Compound; Symmetry; Method; Remark; Result
Fm-3m titanium nitride (100) on a Fddd silver sulfate (001) substrate; -; r²SCAN+rVV10; -; "shortest interfacial contact distance 2.07 Å; potential step due to the interface dipole -2.00 eV"
P42/nmc ZrO2(101) on Fm-3m SrF2(111); -; r²SCAN+rVV10; -; "interfacial work of separation 0.847 J/m2; shortest interfacial contact distance 2.10 Å; potential step due to the interface dipole 1.47 eV"
GeH on PbBi2Te4; -; r²SCAN+rVV10 with HSE06 band edges; -; electron barrier from PbBi2Te4 into GeH 1.80 eV
LaRu2Ge2; I4/mmm, No. 139; r2SCAN; -; computed VBM–CBM gap 0.00 eV
monolayer MoSe2 on Ag(110); -; r²SCAN+rVV10 with HSE06 band edges; this method failed a lab check: a barrier's change between two contacts, against spectra; "Schottky barrier to the conduction band 0.436 eV; Schottky barrier to the valence band 1.37 eV"
Cmcm NaAlF4(010) on Pm-3m BaSnO3(110); -; r²SCAN+rVV10 with HSE06 band edges; -; "hole barrier from NaAlF4 into BaSnO3 -3.50 eV; electron barrier from BaSnO3 into NaAlF4 3.21 eV"
2D heterostructure HfSeS/gallium(II) sulfide; -; r²SCAN+rVV10 with HSE06 band edges; -; electron barrier from GaS into HfSeS -1.20 eV
P63/mmc TiSe(10-10) on P-6m2 WC(11-20); -; r²SCAN+rVV10; -; "interfacial work of separation 2.90 J/m2; shortest interfacial contact distance 1.98 Å; contact potential difference Φ(TiSe) − Φ(WC) -0.822 eV"